Calculated properties

Calculations on a-SiO2 (1 OH : 6 Si) with a single Ru interstitial (EF = (E_VBM + E_CBM)/2) with r2SCAN meta-GGA (remark: not checked against measurements; the glass is a bond-switching model) yield a most stable charge state of 1 e. With HSE06 on r²SCAN geometries, we obtain for Si-site Al impurity at the 90-degree Shockley partial dislocation in elemental silicon (Si) (Fd-3m, cubic) (Burgers vector 1/6⟨112⟩, line along ⟨110⟩, glide plane (111), core structure: glide set, with the double-period reconstruction, one defect per 15.4 Å of line) (remark: not checked against measurements) a most stable charge state at the dislocation core with the Fermi level at mid-gap of -1 e and an equilibrium charge state q in the bulk for EF = E_VBM + Eg/2 of -1 e. Calculations on one extra Zn atom in carbon-doped silicon oxide (SiCOH) with a 1:3 methyl-to-Si ratio (EF = (E_VBM + E_CBM)/2) with PBEsol on r²SCAN geometries (remark: not checked against measurements; the glass is a bond-switching model; no lower charge was tried) yield a most stable charge state of 0.00 e. With r²SCAN+rVV10 on r²SCAN geometries, we obtain for an extra Sb atom in fluorosilicate glass (SiOF) with 7% F (Fermi level at mid-gap) (remark: not checked against measurements; the glass is a bond-switching model) a most stable charge state of 0.00 e. With r²SCAN+rVV10 on r²SCAN geometries, we obtain for interstitially incorporated Al in amorphous Al3O3N (EF = (E_VBM + E_CBM)/2) (remark: not checked against measurements; a learned potential made the glass) a most stable charge state of 3 e. Calculations on interstitially incorporated Al in amorphous InGaZnO4 (EF = (E_VBM + E_CBM)/2) with r2SCAN meta-GGA (remark: not checked against measurements; a learned potential made the glass) yield a most stable charge state of 3 e. With HSE06 on r²SCAN geometries, we obtain for arsenic replacing phosphorus at the gallium core of the Lomer edge dislocation in gallium monophosphide (GaP) (F-43m, cubic) (Burgers vector 1/2⟨110⟩, line along ⟨110⟩, glide plane (001), core structure: 5/7 ring, one defect per 15.4 Å of line) (remark: not checked against measurements; the crystal between the cell's cores is strongly sheared) a most stable charge state at the dislocation core with the Fermi level at mid-gap of 0.00 e and an equilibrium charge state q in the bulk for EF = E_VBM + Eg/2 of 0.00 e. Calculations on an extra copper atom in amorphous SiOₓ where x = 1.5 (EF = (E_VBM + E_CBM)/2) with HSE06 on r²SCAN geometries (remark: not checked against measurements; the glass is a bond-switching model) yield a most stable charge state of 1 e. With DD-PBE0 on r²SCAN geometries, we obtain for an extra Co atom in organosilicate glass (SiCOH) with two methyl groups to three Si (Fermi level at mid-gap) (remark: not checked against measurements; the glass is a bond-switching model; a higher charge may be more stable) a most stable charge state of 1 e. With PBEsol on r²SCAN geometries, we obtain for an extra Sr atom in amorphous SiO2 (Fermi level at mid-gap) (remark: not checked against measurements; a learned potential made the glass) a most stable charge state of 2 e. Calculations on interstitially incorporated Cd in amorphous InGaZnO4 (EF = (E_VBM + E_CBM)/2) with r2SCAN meta-GGA (remark: not checked against measurements; a learned potential made the glass) yield a most stable charge state of 2 e. With r2SCAN meta-GGA, we obtain for interstitially incorporated Cu in amorphous Hf2Si2O5N2 (EF = (E_VBM + E_CBM)/2) (remark: not checked against measurements; a learned potential made the glass) a most stable charge state of 1 e. Calculations on borosilicate glass with four B for every 15 Si, containing one interstitial Na atom (EF = (E_VBM + E_CBM)/2) with HSE06 on r²SCAN geometries (remark: not checked against measurements; the glass is a bond-switching model) yield a most stable charge state of 1 e. Calculations on Y dissolved interstitially in amorphous silicon nitride SiN:H with 20% H (EF = (E_VBM + E_CBM)/2) with r²SCAN+rVV10 on r²SCAN geometries (remark: not checked against measurements; the glass is a bond-switching model) yield a most stable charge state of 1 e. Calculations on interstitially incorporated Al in amorphous WO3 (EF = (E_VBM + E_CBM)/2) with PBEsol on r²SCAN geometries (remark: not checked against measurements; a learned potential made the glass) yield a most stable charge state of 3 e. Calculations on Li dissolved interstitially in amorphous silicon nitride SiN:H with 20% H (EF = (E_VBM + E_CBM)/2) with HSE06 on r²SCAN geometries (remark: not checked against measurements; the glass is a bond-switching model) yield a most stable charge state of 1 e.